Relaxed structures from a DFT study of Sn on Zn's site near the interface of amorphous Al2O3 on amorphous InGaZn4O7

They can include metastable forms and reference structures, such as a clean host or a free molecule. Learned potentials proposed many of the starting structures, and made any amorphous part.

A periodic cell (Al52Ga11In11O155SnZn43), relaxed in r2SCAN:
273
Lattice="11 0 0 0 11 0 0 0 25.5228" pbc="T T T"
Zn 2.517 6.315 0.077
Zn 0.521 1.291 0.162
O 5.502 3.759 0.212
O 8.645 7.773 0.192
Al 10.697 4.533 0.347
Zn 5.125 8.812 0.396
Ga 6.678 0.522 0.494
Zn 3.529 3.834 0.466
Zn 10.635 7.853 0.492
O 7.054 9.751 0.567
In 7.678 5.869 0.676
O 3.32 9.189 0.878
Zn 8.648 2.349 1.399
O 6.141 7.257 1.488
O 3.863 1.857 1.599
O 2.591 4.911 1.647
O 10.438 1.577 1.813
Sn 4.243 6.56 2.007
O 6.89 1.377 2.111
O 7.779 4.026 2.056
O 10.697 4.448 2.149
In 7.826 8.51 2.13
O 0.812 7.625 2.173
In 5.791 3.225 2.29
Zn 2.313 8.908 2.541
Zn 1.156 5.748 2.607
O 8.754 6.65 2.615
Zn 10.713 10.953 2.817
Ga 3.031 0.969 3.02
O 9.551 9.429 2.998
O 1.657 10.691 3.058
Zn 0.348 2.817 3.16
O 4.901 5.056 3.217
Zn 10.45 7.73 3.61
O 3.814 7.869 3.606
O 6.959 9.623 3.647
In 8.956 4.841 3.658
O 4.399 0.044 3.809
Zn 6.297 0.633 3.836
O 2.159 2.435 3.815
O 5.452 2.632 4.312
Zn 5.31 8.94 4.443
O 1.901 5.513 4.47
In 3.394 3.917 4.591
Ga 8.645 10.078 4.628
O 10.213 3.386 4.732
O 10.28 0.221 4.817
Zn 5.74 5.824 4.81
O 0.909 8.409 4.91
O 9.931 6.324 5.106
Zn 2.577 7.331 5.097
Zn 1.022 10.354 5.178
O 7.647 0.51 5.338
O 7.537 5.037 5.255
O 6.366 7.428 5.586
Zn 4.251 0.515 5.693
In 0.369 4.848 5.801
O 8.923 8.687 5.806
Zn 9.444 1.649 5.913
Ga 8.135 6.898 5.925
O 4.623 4.724 6.028
O 2.413 0.24 6.202
In 6.432 3.281 6.159
O 5.085 9.789 6.173
O 1.839 3.603 6.671
In 10.735 7.984 6.662
O 3.267 7.763 6.843
Zn 6.636 10.861 6.899
O 5.361 1.509 6.98
Zn 1.526 1.681 7.02
O 8.188 2.514 7.137
Zn 5.356 8.22 7.269
Zn 2.778 9.617 7.445
O 0.583 6.193 7.467
O 10.71 1.524 7.602
O 0.767 9.5 7.553
O 8.744 6.938 7.748
Zn 4.671 5.182 7.923
O 6.231 4.088 8.176
Zn 2.354 6.822 8.239
O 6.751 9.666 8.416
Zn 9.716 2.905 8.549
Ga 1.99 3.855 8.531
O 5.598 6.799 8.532
Zn 4.249 1.215 8.553
Zn 0.048 10.893 8.658
Zn 7.006 2.416 8.785
Zn 7.297 5.66 8.845
O 2.573 2.135 8.892
O 3.86 10.327 8.915
Zn 10.251 5.75 8.971
O 3.136 5.145 9.119
In 8.332 8.554 9.166
O 8.786 4.503 9.337
O 0.406 4.029 9.423
O 9.517 10.174 9.7
O 5.704 1.431 9.906
O 2.391 7.738 9.878
O 8.569 2.074 10.069
Zn 5.695 10.265 10.075
O 10.446 7.171 10.268
O 1.172 10.995 10.272
O 7.531 7.106 10.426
Zn 5.519 7.3 10.397
In 2.852 9.633 10.69
Ga 8.564 0.407 10.827
In 2.159 1.721 10.982
Ga 8.432 3.706 11.108
Ga 1.091 7.283 11.066
Zn 3.478 5.132 11.207
O 4.774 8.868 11.247
O 6.608 3.927 11.335
O 7.184 10.378 11.341
Ga 5.417 2.494 11.376
Zn 0.423 4.419 11.383
Zn 10.787 10.004 11.418
O 3.717 3.21 11.511
Zn 8.985 6.969 11.736
O 3.514 0.339 11.799
O 9.616 4.96 11.835
O 4.946 6.158 11.941
O 1.715 5.784 12.049
O 1.201 8.835 12.049
O 9.778 0.449 12.193
O 0.736 2.682 12.163
O 9.407 8.668 12.648
Zn 6.473 5.321 12.767
O 8.461 2.668 12.877
Zn 4.737 7.862 12.977
Zn 7.74 9.587 13.014
O 5.651 1.637 13.111
Ga 10.192 2.008 13.135
Al 4.139 0.54 13.407
O 8.008 6.243 13.604
Zn 0.018 8.594 13.695
Zn 9.674 5.296 13.792
O 3.017 7.536 13.877
Zn 4.317 3.272 14.044
Al 2.014 6.074 14.02
Ga 7.119 2.433 14.105
Zn 1.588 2.694 14.142
O 6.343 8.322 14.099
O 2.736 4.434 14.226
O 0.229 6.679 14.226
O 3.208 1.667 14.282
O 6.188 4.082 14.325
O 4.234 9.988 14.322
O 0.215 1.258 14.415
O 10.535 3.74 14.384
O 7.212 10.633 14.6
O 1.247 9.631 14.835
Al 2.865 8.924 14.941
Al 7.573 7.317 14.97
Al 5.788 9.758 15.25
Al 0.379 0.007 15.553
O 7.807 1.887 15.751
O 9.045 7.833 15.836
O 9.726 10.424 15.948
Al 8.137 0.178 15.965
O 4.355 5.693 16.021
O 1.827 6 15.986
O 4.594 3.242 16.146
Al 10.766 3.775 16.104
Al 2.97 4.434 16.147
Al 5.901 4.771 16.052
Al 0.197 6.708 16.053
O 6.839 6.365 16.236
O 1.501 3.254 16.256
O 5.327 0.153 16.546
O 10.104 5.419 16.578
O 3.194 8.419 16.587
O 6.35 8.885 16.695
O 7.396 4.145 16.971
Al 9.743 8.965 16.961
O 0.912 0.534 17.064
Al 4.837 1.776 17.096
O 0.342 8.187 17.065
O 9.858 2.858 17.23
Al 3.522 6.479 17.426
Al 1.624 1.997 17.533
Al 7.967 2.527 17.514
Al 8.537 5.375 17.522
O 7.742 10.995 17.71
Al 6.425 7.452 17.802
Al 1.935 8.649 17.829
O 3.291 1.529 17.944
O 3.076 4.713 17.943
Al 6.08 10.233 17.968
O 6.171 2.317 18.192
O 5.033 6.547 18.454
O 7.789 6.6 18.576
O 2.432 7.196 18.634
O 9.491 9.415 18.665
O 2.218 10.03 18.844
O 1.097 2.934 18.931
O 8.792 1.887 19.079
Al 10.198 3.068 19.088
O 9.166 4.564 19.072
O 6.003 8.811 19.082
Al 8.951 0.126 19.226
O 5.091 0.118 19.318
Al 3.329 0.336 19.261
Al 2.521 4.174 19.51
Al 5.751 3.069 19.713
O 6.462 4.662 20.044
O 3.955 3.066 20.125
O 1.14 5.302 20.074
Al 8.189 5.605 20.146
Al 5.204 5.902 20.094
Al 10.01 8.475 20.056
O 0.737 8.398 20.155
O 10.681 0.239 20.267
Al 2.033 6.962 20.348
Al 1.186 10.129 20.434
O 9.378 6.948 20.468
O 7.777 10.796 20.547
O 3.579 5.544 20.644
Al 5.065 8.6 20.574
Al 6.121 0.309 20.834
O 2.458 0.39 20.811
O 10.512 3.034 20.929
O 3.34 8.296 20.994
O 5.945 2.034 21.139
O 5.888 7.122 21.204
Al 0.546 4.368 21.415
O 9.503 9.15 21.634
Al 10.747 1.435 21.651
O 5.348 9.944 21.651
Al 4.317 2.571 21.857
O 2.158 3.77 22.033
O 8.346 5.53 22.019
O 1.84 6.65 22.166
Al 9.046 7.275 22.185
Al 8.432 10.483 22.218
O 0.958 10.03 22.377
O 9.241 1.133 22.515
Al 3.298 5.284 22.512
Al 2.351 0.274 22.614
O 3.999 1.074 22.758
O 4.723 4.035 22.821
Al 3.006 8.021 22.785
O 1.069 1.602 22.899
O 6.864 0.294 23.008
O 10.756 4.816 22.952
Al 6 7.169 23.119
O 7.667 7.867 23.061
O 4.24 6.761 23.162
Al 8.926 4.565 23.336
O 10.455 7.479 23.277
O 7.523 3.366 23.415
Al 10.636 9.286 23.398
Al 5.103 10.513 23.364
Al 7.903 1.653 23.542
O 3.287 9.777 23.483
Al 1.66 3.226 23.749
Al 0.794 6.328 23.651
O 8.995 9.94 23.886
Al 6 4.183 24.06
O 2.263 5.05 24.077
O 5.789 8.833 24.1
O 6.532 5.836 24.289
O 2.058 7.766 24.352
O 3.064 2.626 24.636
Al 7.749 8.873 24.562
Al 2.159 9.479 25.048
O 5.082 0.352 25.074
O 0.429 3.132 25.099
O 9.092 4.702 25.118
O 0.332 9.458 25.093
O 2.103 0.293 25.325
O 8.06 1.483 25.272
O 0.381 6.09 25.444
Al 3.595 1.209 25.474

A periodic cell (Al52Ga11In11O155SnZn43, charge +1, net moment 1 μB), relaxed in r2SCAN:
273
Lattice="11 0 0 0 11 0 0 0 25.5228" pbc="T T T"
O 2.156 0.292 0.01
Al 3.593 1.326 0.055
Zn 0.539 1.315 0.207
O 5.501 3.93 0.177
O 8.524 7.747 0.156
Al 10.66 4.555 0.332
Zn 5.03 8.838 0.306
Zn 2.116 6.96 0.383
Zn 10.465 7.909 0.382
Ga 6.635 0.498 0.498
In 7.559 5.774 0.637
O 6.972 9.719 0.564
O 3.161 8.803 0.822
O 5.898 7.256 1.313
Zn 8.614 2.269 1.443
O 2.949 5.576 1.438
O 3.949 1.862 1.704
O 10.415 1.549 1.834
O 6.857 1.324 2.124
O 7.737 3.919 2.069
O 10.803 4.467 2.126
O 0.847 7.582 2.112
In 7.777 8.473 2.096
In 5.692 3.148 2.274
Sn 4.41 6.558 2.389
O 8.421 6.522 2.519
Zn 2.253 8.948 2.639
Zn 1.228 5.691 2.651
Zn 10.717 10.912 2.825
O 9.556 9.35 2.946
Ga 3.044 0.966 3.075
O 1.657 10.712 3.054
Zn 0.304 2.771 3.176
O 4.939 4.942 3.369
In 8.884 4.81 3.645
Zn 10.528 7.758 3.634
O 6.959 9.575 3.632
O 3.764 7.957 3.668
O 2.143 2.451 3.794
O 4.402 10.983 3.834
Zn 6.295 0.622 3.858
O 5.435 2.565 4.386
O 1.975 5.478 4.453
Zn 5.328 8.99 4.529
Ga 8.636 10.039 4.6
O 10.179 3.368 4.715
O 10.261 0.175 4.798
In 3.376 3.783 4.808
O 9.948 6.303 4.95
O 0.941 8.4 4.907
Zn 5.747 5.762 5.012
Zn 2.557 7.29 5.179
O 7.638 0.449 5.346
O 7.572 5.033 5.342
Zn 0.976 10.35 5.332
O 6.371 7.439 5.608
Zn 4.305 0.556 5.708
O 8.964 8.642 5.745
In 0.355 4.833 5.755
Zn 9.452 1.608 5.916
Ga 8.156 6.893 5.921
O 2.461 0.279 6.185
In 6.468 3.228 6.208
O 4.633 4.664 6.155
O 5.056 9.795 6.252
O 1.867 3.602 6.647
In 10.739 7.981 6.699
O 3.303 7.752 6.867
Zn 6.659 10.84 6.947
O 5.402 1.485 7.042
Zn 1.559 1.668 7.069
O 8.211 2.45 7.157
Zn 5.412 8.21 7.33
O 0.607 6.178 7.415
O 0.791 9.578 7.429
Zn 2.875 9.635 7.413
O 10.733 1.519 7.586
O 8.824 6.959 7.727
Zn 4.707 5.111 8.052
O 6.277 4.042 8.226
Zn 2.384 6.804 8.245
O 6.778 9.601 8.424
Zn 9.734 2.894 8.546
Ga 2 3.862 8.526
Zn 4.266 1.211 8.599
O 5.628 6.758 8.561
Zn 0.075 10.891 8.657
Zn 7.033 2.365 8.82
O 2.589 2.146 8.893
Zn 7.317 5.635 8.89
O 3.883 10.325 8.937
Zn 10.268 5.743 8.956
O 3.127 5.148 9.158
In 8.381 8.535 9.225
O 8.813 4.492 9.335
O 0.414 4.032 9.404
O 9.554 10.18 9.693
O 2.343 7.775 9.842
O 5.725 1.402 9.944
O 8.601 2.065 10.08
Zn 5.71 10.24 10.086
O 10.431 7.186 10.237
O 1.19 0.001 10.265
O 7.546 7.074 10.44
Zn 5.542 7.287 10.422
In 2.863 9.63 10.701
Ga 8.587 0.396 10.83
In 2.169 1.723 10.994
Ga 8.446 3.7 11.114
Ga 1.075 7.295 11.053
O 6.62 3.929 11.327
Zn 3.47 5.127 11.255
O 4.778 8.852 11.253
O 7.23 10.318 11.308
Ga 5.433 2.494 11.39
Zn 0.43 4.418 11.374
Zn 10.815 10.027 11.433
O 3.729 3.205 11.518
O 3.515 0.335 11.808
O 9.629 4.962 11.834
Zn 8.995 6.956 11.758
O 1.704 5.799 12.037
O 4.948 6.151 11.957
O 1.208 8.836 12.049
O 9.781 0.444 12.211
O 0.736 2.684 12.158
O 9.419 8.661 12.644
Zn 6.483 5.316 12.769
O 8.459 2.665 12.871
Zn 4.742 7.855 12.991
Zn 7.759 9.586 13.019
O 5.66 1.629 13.114
Ga 10.193 2.015 13.144
Al 4.143 0.544 13.413
O 8.014 6.241 13.604
Zn 0.023 8.595 13.697
Zn 9.677 5.291 13.794
O 3.012 7.542 13.87
Zn 4.315 3.284 14.039
Al 2.005 6.086 14.019
Ga 7.12 2.436 14.105
Zn 1.589 2.693 14.144
O 6.352 8.326 14.096
O 2.723 4.441 14.212
O 0.22 6.676 14.22
O 3.214 1.676 14.284
O 6.186 4.083 14.32
O 4.236 9.988 14.319
O 0.226 1.254 14.409
O 10.517 3.724 14.383
O 7.217 10.643 14.589
O 1.246 9.631 14.838
Al 2.867 8.929 14.935
Al 7.58 7.318 14.966
Al 5.795 9.764 15.237
Al 0.374 0.006 15.552
O 7.804 1.897 15.749
O 9.054 7.827 15.835
O 9.719 10.425 15.943
Al 8.135 0.189 15.959
Al 5.892 4.779 16.044
O 4.349 5.706 15.995
O 1.823 6.02 15.98
Al 0.181 6.716 16.048
O 4.586 3.258 16.138
Al 10.75 3.772 16.103
Al 2.963 4.445 16.131
O 1.489 3.265 16.246
O 6.838 6.371 16.231
O 5.324 0.166 16.529
O 10.095 5.418 16.571
O 3.194 8.421 16.583
O 6.364 8.901 16.686
O 7.385 4.151 16.971
Al 9.734 8.972 16.961
O 0.898 0.535 17.065
Al 4.827 1.788 17.08
O 0.332 8.195 17.065
O 9.848 2.855 17.236
Al 3.505 6.504 17.39
Al 1.606 2.006 17.518
Al 7.952 2.531 17.515
Al 8.524 5.386 17.511
O 7.733 0.022 17.708
Al 6.415 7.465 17.789
Al 1.925 8.658 17.814
O 3.276 1.544 17.921
O 3.067 4.733 17.918
Al 6.073 10.249 17.951
O 6.153 2.331 18.19
O 5.016 6.565 18.427
O 7.772 6.609 18.568
O 2.418 7.204 18.62
O 9.472 9.432 18.662
O 2.209 10.036 18.834
O 1.085 2.943 18.92
O 8.771 1.906 19.094
Al 10.183 3.078 19.088
O 9.162 4.581 19.07
O 5.978 8.831 19.069
Al 8.932 0.143 19.224
Al 3.313 0.351 19.231
O 5.073 0.137 19.291
Al 2.497 4.183 19.463
Al 5.727 3.097 19.701
O 6.441 4.688 20.046
O 3.927 3.102 20.097
O 1.128 5.296 20.062
Al 8.177 5.62 20.132
Al 5.181 5.93 20.065
Al 9.993 8.501 20.055
O 0.72 8.407 20.152
O 10.668 0.251 20.259
Al 2.012 6.963 20.324
Al 1.176 10.142 20.41
O 9.338 6.986 20.462
O 7.746 10.807 20.547
O 3.562 5.575 20.634
Al 5.027 8.644 20.554
Al 6.089 0.343 20.803
O 2.443 0.422 20.784
O 10.512 3.033 20.938
O 3.3 8.335 20.981
O 5.894 2.059 21.131
O 5.839 7.158 21.181
Al 0.559 4.36 21.409
O 9.51 9.186 21.643
O 5.286 10.001 21.633
Al 10.727 1.429 21.656
Al 4.252 2.618 21.832
O 8.356 5.535 22.011
O 2.169 3.76 22.051
O 1.821 6.631 22.14
Al 9.015 7.283 22.179
Al 8.386 10.486 22.216
O 0.948 10.057 22.359
O 9.223 1.125 22.522
Al 3.269 5.328 22.493
Al 2.338 0.31 22.571
Al 2.964 8.06 22.748
O 3.954 1.14 22.774
O 4.695 4.067 22.821
O 1.052 1.603 22.927
O 6.825 0.318 23.017
O 10.78 4.809 22.959
O 7.619 7.922 22.994
Al 5.958 7.21 23.065
O 4.198 6.814 23.163
Al 8.947 4.562 23.315
O 10.415 7.487 23.28
Al 10.594 9.309 23.348
O 7.537 3.368 23.389
Al 5.06 10.584 23.35
O 3.247 9.837 23.498
Al 7.891 1.652 23.552
Al 0.796 6.346 23.64
Al 1.622 3.236 23.761
O 8.945 9.942 23.89
Al 6.035 4.213 23.982
O 2.266 5.083 24.102
O 5.745 8.879 24.052
O 6.528 5.875 24.203
O 1.923 7.855 24.228
Al 7.673 8.884 24.525
O 2.998 2.705 24.755
Al 2.091 9.556 25.003
O 5.015 0.365 25.105
O 0.382 3.141 25.102
O 9.063 4.711 25.101
O 0.271 9.527 25.078
O 8.001 1.48 25.283
O 0.308 6.138 25.425
Zn 3.572 4.384 25.469

A periodic cell (Al52Ga11In11O155SnZn43), relaxed in r2SCAN:
273
Lattice="11 0 0 0 11 0 0 0 25.5228" pbc="T T T"
Zn 0.558 1.28 0.198
O 5.458 3.787 0.185
O 8.67 7.77 0.192
Al 10.673 4.521 0.345
Zn 3.412 4.012 0.421
Zn 5.193 8.879 0.428
Ga 6.717 0.524 0.481
Zn 10.675 7.834 0.504
O 7.102 9.759 0.56
In 7.683 5.865 0.691
O 3.352 9.123 0.861
Zn 8.686 2.318 1.407
O 6.111 7.312 1.446
O 3.912 1.836 1.637
O 10.459 1.543 1.816
O 7.817 3.977 2.028
Sn 4.269 6.465 1.951
O 6.929 1.345 2.103
O 10.743 4.417 2.139
O 2.842 4.719 2.096
In 7.842 8.488 2.133
In 5.813 3.191 2.222
O 0.825 7.623 2.186
Zn 1.225 5.744 2.432
Zn 2.334 8.882 2.531
O 8.688 6.588 2.571
Zn 10.709 10.912 2.806
Ga 3.041 0.949 3.027
O 9.567 9.376 3.019
O 1.666 10.66 3.032
O 5.172 5.11 3.133
Zn 0.355 2.797 3.184
O 3.816 7.776 3.515
Zn 10.509 7.712 3.642
O 6.964 9.604 3.637
In 8.943 4.816 3.655
Zn 6.286 0.625 3.826
O 4.395 10.983 3.803
O 2.145 2.371 3.859
O 5.462 2.605 4.239
In 3.399 4.017 4.258
O 1.85 5.548 4.448
Zn 5.306 8.914 4.419
Ga 8.643 10.06 4.635
O 10.195 3.378 4.725
O 10.273 0.217 4.798
Zn 5.776 5.828 4.821
O 0.936 8.43 4.931
O 9.921 6.344 5.067
Zn 2.579 7.295 5.083
Zn 1.037 10.374 5.122
O 7.635 0.487 5.331
O 7.557 5.026 5.281
O 6.384 7.439 5.585
Zn 4.221 0.49 5.68
In 0.364 4.857 5.779
O 8.928 8.697 5.844
Zn 9.417 1.643 5.904
O 4.549 4.705 5.892
Ga 8.151 6.891 5.924
In 6.377 3.258 6.106
O 2.387 0.221 6.211
O 5.057 9.759 6.152
O 1.729 3.598 6.721
In 10.749 8.007 6.673
O 3.26 7.736 6.829
Zn 6.608 10.843 6.885
O 5.333 1.483 6.955
Zn 1.487 1.689 6.971
O 8.147 2.507 7.114
Zn 5.351 8.204 7.261
Zn 2.772 9.595 7.441
O 0.55 6.202 7.461
O 10.676 1.496 7.595
O 0.785 9.453 7.648
Zn 4.599 5.172 7.803
O 8.717 6.911 7.75
O 6.158 4.075 8.108
Zn 2.324 6.814 8.232
O 6.725 9.646 8.403
Zn 4.216 1.216 8.535
Zn 9.682 2.891 8.528
Ga 1.936 3.84 8.547
O 5.555 6.76 8.505
Zn 0.04 10.892 8.665
Zn 6.971 2.424 8.75
Zn 7.242 5.635 8.801
O 2.547 2.128 8.909
O 3.849 10.321 8.911
Zn 10.21 5.739 8.954
O 3.117 5.125 9.091
In 8.315 8.537 9.144
O 8.734 4.491 9.316
O 0.357 4.026 9.444
O 9.492 10.16 9.697
O 5.681 1.434 9.884
O 2.401 7.705 9.886
O 8.541 2.065 10.055
Zn 5.675 10.259 10.063
O 10.43 7.154 10.262
O 1.155 10.985 10.288
O 7.501 7.103 10.411
Zn 5.489 7.282 10.368
In 2.834 9.621 10.679
Ga 8.541 0.4 10.814
In 2.152 1.709 10.986
Ga 8.412 3.697 11.087
Ga 1.077 7.265 11.054
Zn 3.47 5.126 11.165
O 4.76 8.854 11.233
O 6.591 3.915 11.329
O 7.151 10.392 11.345
Ga 5.404 2.481 11.364
Zn 0.401 4.411 11.39
Zn 10.763 9.984 11.406
O 3.71 3.207 11.536
Zn 8.961 6.962 11.715
O 3.506 0.325 11.8
O 9.589 4.953 11.825
O 4.931 6.147 11.928
O 1.705 5.771 12.047
O 1.181 8.816 12.039
O 9.755 0.432 12.185
O 0.726 2.672 12.166
O 9.388 8.652 12.648
Zn 6.462 5.316 12.753
O 8.456 2.663 12.873
Zn 4.732 7.852 12.959
Zn 7.727 9.586 13.002
O 5.642 1.631 13.111
Ga 10.181 1.989 13.121
Al 4.129 0.536 13.406
O 7.995 6.235 13.605
Zn 0.008 8.58 13.684
Zn 9.66 5.288 13.78
O 3.015 7.531 13.871
Zn 4.308 3.271 14.008
Al 2.011 6.07 14
Ga 7.113 2.429 14.097
Zn 1.577 2.694 14.133
O 6.328 8.311 14.105
O 2.735 4.434 14.227
O 0.229 6.671 14.23
O 3.197 1.666 14.281
O 6.186 4.078 14.318
O 4.227 9.987 14.326
O 0.198 1.259 14.418
O 10.537 3.746 14.381
O 7.21 10.618 14.604
O 1.24 9.621 14.826
Al 2.861 8.918 14.933
Al 7.57 7.313 14.965
Al 5.782 9.748 15.249
Al 0.381 0.001 15.543
O 7.803 1.881 15.75
O 9.033 7.839 15.841
Al 8.137 0.172 15.961
Al 5.905 4.761 16.042
O 4.369 5.694 16.021
O 1.841 6.001 15.993
O 9.729 10.425 15.956
O 4.596 3.24 16.138
Al 10.766 3.775 16.099
Al 2.978 4.431 16.136
Al 0.21 6.7 16.054
O 1.502 3.254 16.255
O 6.862 6.355 16.251
O 5.33 0.151 16.55
O 10.105 5.42 16.582
O 3.193 8.416 16.584
O 6.334 8.878 16.702
O 7.398 4.138 16.971
Al 9.747 8.963 16.96
O 0.933 0.519 17.053
Al 4.843 1.778 17.087
O 0.344 8.181 17.067
O 9.865 2.853 17.229
Al 3.521 6.481 17.413
Al 1.631 1.989 17.518
Al 7.977 2.524 17.509
Al 8.525 5.388 17.509
O 7.747 10.988 17.712
Al 6.429 7.449 17.806
Al 1.937 8.647 17.826
O 3.3 1.534 17.948
O 3.084 4.71 17.937
Al 6.084 10.229 17.968
O 6.175 2.317 18.193
O 5.031 6.556 18.461
O 7.791 6.602 18.591
O 2.434 7.191 18.631
O 9.508 9.417 18.67
O 2.231 10.026 18.846
O 1.104 2.925 18.923
O 8.807 1.882 19.082
Al 10.205 3.075 19.084
O 9.171 4.565 19.064
O 6.022 8.809 19.095
Al 8.957 0.121 19.22
O 5.104 0.114 19.322
Al 3.343 0.334 19.256
Al 2.507 4.154 19.482
Al 5.755 3.08 19.705
O 3.955 3.083 20.133
O 6.468 4.671 20.054
O 1.153 5.291 20.079
Al 8.212 5.606 20.147
Al 5.211 5.911 20.097
Al 10.027 8.477 20.059
O 0.755 8.39 20.158
O 10.709 0.237 20.282
Al 2.038 6.946 20.342
Al 1.211 10.123 20.437
O 9.402 6.947 20.474
Al 5.072 8.616 20.576
O 7.795 10.788 20.552
O 3.586 5.566 20.655
Al 6.141 0.313 20.837
O 2.486 0.386 20.813
O 10.531 3.053 20.931
O 3.341 8.307 20.981
O 5.955 2.04 21.129
O 5.857 7.13 21.241
Al 0.549 4.393 21.442
Al 10.76 1.451 21.643
O 9.542 9.149 21.644
O 5.348 9.957 21.654
Al 4.342 2.583 21.856
O 8.386 5.526 22.022
O 2.152 3.79 22.077
O 1.857 6.632 22.185
Al 9.098 7.265 22.203
Al 8.463 10.485 22.22
O 1.025 9.98 22.383
O 9.256 1.145 22.506
Al 3.284 5.277 22.483
Al 2.382 0.28 22.613
Al 2.945 8.099 22.733
O 4.013 1.108 22.776
O 4.729 4.065 22.805
O 1.085 1.587 22.896
O 6.882 0.3 22.997
O 10.791 4.8 23.001
Al 6.033 7.206 23.125
O 7.707 7.868 23.059
O 4.221 6.819 23.231
Al 8.95 4.554 23.341
O 10.503 7.472 23.302
O 7.521 3.373 23.398
Al 10.67 9.279 23.412
Al 5.127 10.525 23.373
Al 7.915 1.665 23.53
O 3.319 9.803 23.488
Al 1.652 3.206 23.761
Al 0.865 6.344 23.776
O 9.029 9.948 23.886
Al 6.007 4.192 24.053
O 2.359 5.089 24.146
O 5.822 8.85 24.097
O 6.509 5.857 24.286
O 2.064 7.804 24.328
Al 7.793 8.873 24.567
O 3.055 2.664 24.685
O 5.106 0.364 25.079
O 0.435 3.122 25.109
O 9.071 4.685 25.114
Zn 3.384 6.576 25.094
O 0.358 9.475 25.108
Al 2.182 9.503 25.068
O 8.084 1.494 25.255
O 2.157 0.306 25.361
Al 3.635 1.259 25.507
O 0.372 6.064 25.498
